First-principles data

When Pd7In in Fm-3m is calculated with DFT-LDA, the shear modulus G is 56 GPa and the Young modulus is 154 GPa.
We ran r²SCAN on a (112)-oriented D023 MnPd₃ surface in I4/mmm, #139 and found that its E_surf is 1.68 J m-2.
When Fe₆Sb₃Sn in P6₃/m, #176 is calculated with r²SCAN, the magnetization M is 1.63 Bohr magnetons per atom.
When Cl₆K₄Mg in R3̄c, #167 is calculated with r2SCAN+rVV10, the mean atomic volume is 27.1 Å³ per atom.
We ran HSE on Ge₄O₉Sr in P321, #150 and found that its calculated band gap is 5.16 eV.
We ran r²SCAN on GaF2 in Pnma and found that its ΔEf is -2.47 eV atom⁻¹.
We ran r2SCAN+rVV10 on F₂HInK₂S₂ in C222₁, #20 and found that its magnetization M is 0.00 Bohr magnetons per atom.
When KSbSr in F4̄3m, #216 is calculated with HSE, the calculated band gap is 1.98 eV.